DFT results

In-Ga-Zn oxide (amorphous, 1:1:4 metal atomic ratio), O atom (neighbours Ga at 1.87 Å (which has 4 O), Zn at 2.00 Å (4 O), Zn at 2.07 Å (4 O), Zn at 2.15 Å (4 O); 3.15 Å from the defect) at an O vacancy (charge +2; the missing O was bonded to 1 In, 1 Ga and 2 Zn; nearest metals Zn at 2.6 Å, In at 2.6 Å, Ga at 2.7 Å, Zn at 2.8 Å and Ga at 3.2 Å)
functional: HSE06 on r2SCAN geometries
remark: such values missed their lab check; a learned potential made the glass
quadrupole coupling C_Q of ¹⁷O: -2.77 MHz
field-gradient asymmetry η: 0.42